According to HSE06 (relaxed in HSE06), oxygen vacancy in amorphous In–Ga–Zn–O (In:Ga:Zn = 1:2:1) (mean across samples, EF at CBM, reservoir ½O2) (remark: a learned potential made the glass; not checked against measurements) has a minimum formation energy among the sites for charge +2 of 2.45 eV and a minimum formation energy among the sites for charge 0 of 2.49 eV.

According to HISS, an O vacancy in amorphous Ga-Zn oxide (Ga:Zn = 1:1) (162-atom sample no. 3, Fermi level at the conduction band minimum, against ½O2) (remark: a learned potential made the glass; not checked against measurements) has a minimum formation energy among the sites for charge +2 of 4.13 eV and a minimum formation energy among the sites for charge 0 of 3.04 eV.

According to HISS, amorphous indium gallium oxide (In:Ga = 1:1 in atomic ratio) with interstitial hydrogen (180-atom supercell, sample 2, EF at the CBM, referenced to ½H2) (remark: a learned potential made the glass; not checked against measurements; includes a lasting rearrangement of the glass) has a formation energy E_f at the most favorable site for OH with two neighboring trapped electrons at charge -1 of 0.47 eV.

According to HSE06 (relaxed in HSE06), an O vacancy in amorphous In-Ga oxide (In:Ga = 1:2) (180-atom sample no. 2, Fermi level at the conduction band minimum, against ½O2) (remark: a learned potential made the glass; not checked against measurements) has a minimum formation energy among the sites for charge 0 of 2.45 eV.

According to HSE06 (relaxed in HSE06), interstitial H in amorphous Ga-Zn oxide (Ga:Zn = 5:1) (174-atom sample no. 8, Fermi level at the conduction band minimum, against ½H2) (remark: a learned potential made the glass; not checked against measurements) has a minimum formation energy among the sites for charge +1 of -0.16 eV, a formation energy at the most stable site in charge state -1 (hydride only at charge -1) of 0.30 eV and a formation energy E_f at the most favorable site for OH with two neighboring trapped electrons at charge -1 of 0.12 eV.

According to HISS, H_i defect in amorphous In-Ga-Zn oxide, cation ratio In:Ga:Zn = 2:2:1 (168-atom supercell, sample 1, EF at the CBM, referenced to ½H2) (remark: a learned potential made the glass; not checked against measurements; includes a lasting rearrangement of the glass) has a formation energy E_f at the most favorable site for OH with two neighboring trapped electrons at charge -1 of 0.43 eV.

According to HSE06 (relaxed in HSE06), interstitial H in amorphous In2O3 (180-atom sample no. 6, Fermi level at the conduction band minimum, against ½H2) (remark: a learned potential made the glass; not checked against measurements; includes a lasting rearrangement of the glass) has a formation energy E_f at the most favorable site for OH with two neighboring trapped electrons at charge -1 of 0.52 eV.

At the r2SCAN meta-GGA level, oxygen vacancy in amorphous In–Ga–O (In:Ga = 3:1) (180-atom supercell, sample 5, EF at the CBM, referenced to ½O2) (remark: a learned potential made the glass; not checked against measurements; the neutral vacancy may ionise in a larger cell) shows a minimum formation energy among the sites for charge 0 of 2.48 eV.

According to r2SCAN meta-GGA, oxygen vacancy in amorphous In–Ga–Zn–O (In:Ga:Zn = 2:1:3) (162-atom supercell, sample 3, EF at the CBM, referenced to ½O2) (remark: a learned potential made the glass; not checked against measurements; corrected for the glass's own relaxation) has a minimum formation energy among the sites for charge +2 of 1.44 eV.

According to HISS, interstitial H in amorphous In-Zn oxide (In:Zn = 1:2) (156-atom sample no. 3, Fermi level at the conduction band minimum, against ½H2) (remark: a learned potential made the glass; not checked against measurements) has a minimum formation energy among the sites for charge +1 of -1.09 eV and a formation energy at the most stable site in charge state -1 (hydride only at charge -1) of 0.33 eV.

According to HSE06 (relaxed in HSE06), an O vacancy in amorphous Ga-Zn oxide (Ga:Zn = 2:1) (168-atom sample no. 8, Fermi level at the conduction band minimum, against ½O2) (remark: a learned potential made the glass; not checked against measurements) has a minimum formation energy among the sites for charge 0 of 2.57 eV.

At the HSE06 (relaxed in HSE06) level, H_i defect in amorphous In-Ga-Zn oxide, cation ratio In:Ga:Zn = 3:1:1 (168-atom supercell, sample 8, EF at the CBM, referenced to ½H2) (remark: a learned potential made the glass; not checked against measurements) shows a minimum formation energy among the sites for charge +1 of -1.53 eV, a formation energy at the most stable site in charge state -1 (hydride only at charge -1) of 1.08 eV and a formation energy E_f at the most favorable site for OH with two neighboring trapped electrons at charge -1 of 0.20 eV.

At the HISS level, H_i defect in amorphous In-Ga-Zn oxide, cation ratio In:Ga:Zn = 1:1:2 (162-atom supercell, sample 4, EF at the CBM, referenced to ½H2) (remark: a learned potential made the glass; not checked against measurements; includes a lasting rearrangement of the glass) shows a formation energy E_f at the most favorable site for OH with two neighboring trapped electrons at charge -1 of -0.69 eV.

According to HISS, H_i defect in amorphous In-Ga-Zn oxide, cation ratio In:Ga:Zn = 3:1:2 (168-atom supercell, sample 7, EF at the CBM, referenced to ½H2) (remark: a learned potential made the glass; not checked against measurements; includes a lasting rearrangement of the glass) has a formation energy E_f at the most favorable site for OH with two neighboring trapped electrons at charge -1 of -0.32 eV.

At the HSE06 (relaxed in HSE06) level, O-site vacancy in a low-density amorphous InGaZnO4 model (4.75 g/cm³) (168-atom supercell, sample 8, EF at the CBM, referenced to ½O2) (remark: a learned potential made the glass; not checked against measurements) shows a minimum formation energy among the sites for charge 0 of 2.49 eV.

According to HISS, interstitial H in amorphous In-Ga-Zn oxide (In:Ga:Zn = 3:2:1) (174-atom sample no. 1, Fermi level at the conduction band minimum, against ½H2) (remark: a learned potential made the glass; not checked against measurements) has a minimum formation energy among the sites for charge +1 of -0.80 eV and a formation energy at the most stable site in charge state -1 (hydride only at charge -1) of 0.21 eV.